Crystal; System; Theory; Remark; Quadrupole coupling C_Q of ¹⁷O [MHz]; Field-gradient asymmetry η
InGaZnO4 in the amorphous phase; "O atom (bonded to 1 In, 1 Ga and 1 Zn; 2.86 Å from the defect) at interstitial H (charge -1; as H on metal; nearest metals Zn at 1.7 Å, Ga at 1.7 Å, Zn at 2.7 Å, Ga at 3.2 Å and Ga at 3.2 Å)"; r2SCAN meta-GGA; "such values missed their lab check; a learned potential made the glass; usually not the lowest form at this charge"; 4.74; 0.38
amorphous In-Ga-Zn oxide (In:Ga:Zn = 1:1:2); "O atom (neighbours Zn at 1.96 Å (which has 4 O), In at 2.17 Å (4 O), In at 2.18 Å (6 O), In at 2.22 Å (5 O); 2.86 Å from the defect) at an O vacancy holding one H (charge +1; as H on metal; the missing O was bonded to 2 In and 2 Zn; nearest metals Zn at 1.9 Å, In at 2.1 Å, In at 2.5 Å, Zn at 3.0 Å and Ga at 3.4 Å)"; r2SCAN meta-GGA; "such values missed their lab check; a learned potential made the glass"; 1.77; 0.69